| formula | system | functional | remark | harmonic free energy of adsorption at 10 Pa (200 °C) [eV] | harmonic free energy of adsorption at 10 Pa (300 °C) [eV] | harmonic free energy of adsorption at 10 Pa (400 °C) [eV] |
|---|---|---|---|---|---|---|
| SiFI3 adsorbed on the Si-terminated (10-11) surface of hexagonal MoSi2 | - | rev-vdW-DF2 | this method missed its lab check on binding energies | 0.66 | 0.93 | 1.20 |
| MoH2Cp2 adsorbed on Mo(110) | - | optB88-vdW//rev-vdW-DF2 | the same calculation in rev-vdW-DF2 missed its lab check on binding energies; some starts fell apart, so it may be short-lived | -1.54 | -1.25 | -0.96 |
| SiH3N(CH3)2 on the Si-terminated (021) facet of TiSi2 in the C49 structure (axis convention a < c < b) | - | r2SCAN+rVV10//rev-vdW-DF2 | the same calculation in rev-vdW-DF2 missed its lab check on binding energies; the surface itself rearranges | 0.09 | 0.40 | 0.70 |
| atomic F adsorbed on Mo/N-terminated β-Mo2N(001) | - | optB88-vdW//rev-vdW-DF2 | the same calculation in rev-vdW-DF2 missed its lab check on binding energies | -4.32 | -4.11 | -3.91 |
| adsorbed NHNH species on the N-terminated (10-11) facet of ε-phase TaN | - | r2SCAN+rVV10//rev-vdW-DF2 | the same calculation in rev-vdW-DF2 missed its lab check on binding energies | -3.59 | -3.32 | -3.05 |
| AlH2Cp adsorbed on Al-terminated Al3Ti(110) | - | rev-vdW-DF2 | this method missed its lab check on binding energies | -0.86 | -0.58 | -0.30 |
| CO2* on Cu(111) | - | rev-vdW-DF2 | this method missed its lab check on binding energies | 0.80 | 0.99 | 1.17 |
| AlH2(CH3)* on Al-terminated RuAl(100) | - | optB88-vdW//rev-vdW-DF2 | the same calculation in rev-vdW-DF2 missed its lab check on binding energies | -1.01 | -0.74 | -0.47 |
| BH2Cl* on Rh(111) | - | RPBE//rev-vdW-DF2 | the same calculation in rev-vdW-DF2 missed its lab check on binding energies; some starts fell apart, so it may be short-lived | -0.27 | -0.02 | 0.23 |
| I2 adsorbed at the Si-terminated (011) face of MnP-structured RhSi, with axes b < a < c | - | r2SCAN+rVV10//rev-vdW-DF2 | the same calculation in rev-vdW-DF2 missed its lab check on binding energies; some starts fell apart, so it may be short-lived | -0.09 | 0.15 | 0.37 |
| RuO3* on Ru(10-15) | - | optB88-vdW//rev-vdW-DF2 | the same calculation in rev-vdW-DF2 missed its lab check on binding energies | -4.87 | -4.58 | -4.30 |
| BHF2 adsorbed on Ir(211) | - | rev-vdW-DF2 | this method missed its lab check on binding energies; some starts fell apart, so it may be short-lived | 0.82 | 1.02 | 1.22 |
| Al(CH3CH(CH2)CH3)2(acac) adsorbed on Al/Sc-terminated Al3Sc(111) | acac: acetylacetonate | r2SCAN+rVV10//rev-vdW-DF2 | the same calculation in rev-vdW-DF2 missed its lab check on binding energies | -0.11 | 0.23 | 0.57 |
| CO* on Pt(111) | - | r2SCAN+rVV10//rev-vdW-DF2 | the same calculation in rev-vdW-DF2 missed its lab check on binding energies | -0.96 | -0.72 | -0.49 |
| CpH adsorbed on Al-terminated γ-TiAl(110) | - | rev-vdW-DF2 | this method missed its lab check on binding energies | 0.61 | 0.86 | 1.12 |
| AlH2(iPr-amd) adsorbed on Al/Ni-terminated NiAl(110) | iPr-amd: N,N'-diisopropylacetamidinate | RPBE//rev-vdW-DF2 | the same calculation in rev-vdW-DF2 missed its lab check on binding energies | 0.32 | 0.61 | 0.90 |
| H2* on Co(0001) | - | rev-vdW-DF2 | this method missed its lab check on binding energies | 0.65 | 0.84 | 1.02 |
| BH2N(C(CH3)(NCH3))(CH3) adsorbed at the (111) facet of Ni | - | rev-vdW-DF2 | this method missed its lab check on binding energies | -0.81 | -0.48 | -0.17 |
| HF* on W(110) | - | rev-vdW-DF2 | this method missed its lab check on binding energies | 0.64 | 0.83 | 1.02 |
| Al(C2H5)Br2* on Al-terminated Al3Ta(110) | - | r2SCAN+rVV10//rev-vdW-DF2 | the same calculation in rev-vdW-DF2 missed its lab check on binding energies | -0.90 | -0.62 | -0.35 |
| SiHCl3 adsorbed on Si-terminated HfSi(210) (axes b < c < a) | - | r2SCAN+rVV10//rev-vdW-DF2 | the same calculation in rev-vdW-DF2 missed its lab check on binding energies; some starts fell apart, so it may be short-lived | -0.48 | -0.22 | 0.03 |
| N2 on N/Ti-terminated TiN(100) | - | rev-vdW-DF2 | this method missed its lab check on binding energies | 0.59 | 0.80 | 1.01 |
| SiH3Cl on Si/Ti-terminated Ti5Si3(0001) | - | rev-vdW-DF2 | this method missed its lab check on binding energies; the program warned about an electronic state | -1.40 | -1.15 | -0.89 |
| NH3 adsorption on Ru/Si-terminated CsCl-type RuSi(110) | - | r2SCAN+rVV10//rev-vdW-DF2 | the same calculation in rev-vdW-DF2 missed its lab check on binding energies | 0.03 | 0.25 | 0.46 |